Computed values

Q: What does r2SCAN+rVV10 with HSE06 band edges give for In vacancy in HgIn4P4S (space group R3m) (site 3a at 0 0 0.6)?
A: The number of unpaired electrons per defect of charge +1 is 0.00, the number of unpaired electrons per defect of charge -1 is 0.00, the number of unpaired electrons per defect of charge -2 is 1 and the number of unpaired electrons per defect of charge -3 is 0.00.

Task: estimate the r²SCAN result for Ca on Y's site next to a vacancy of Y in cubic Y2O3 (space group Ia-3).
Answer: metastable (2-/3-) level relative to the valence band maximum 1.33 eV

Q: What does HSE give for a N vacancy in monoclinic LiAlN4H8 (space group P21/c) (Wyckoff position 4e at (0.21, 0.54, 0.23)) (remark: further charges may be stable)?
A: The (+/0) level relative to the valence band maximum is 3.52 eV and the (+/0) level's depth below the conduction band minimum is 1.48 eV.

Task: estimate the r2SCAN with HSE06 band edges result for Cl substituting for O in orthorhombic BeKPO4 (space group Pna21) (4a site (0.25, 0.04, 0.23), most favorable growth conditions for the defect) (remark: further charges may be stable).
Answer: defect formation energy ΔHD,q (q = +1, EF = EV) -1.26 eV, defect formation energy ΔHD,q (q = 0, EF = EV) 3.29 eV and defect formation energy ΔHD,q (q = -1, EF = EV) 7.79 eV